[r²SCAN] Sc3MgCo8 (R3m, No. 160), (01-12) face: surface formation energy = 1.99 J m⁻²
[r²SCAN] lithium metaarsenate (R3c, No. 161), (11-26) face: surface formation energy = 0.65 J m⁻²